First-principles data

1. Cs2VSe3 (C2/m), bands: r2scan, kelvin: 600: r²SCAN+DMFT on the frontier bands at 600 K z component of the instantaneous local moment in frontier-band DMFT 0.83 μB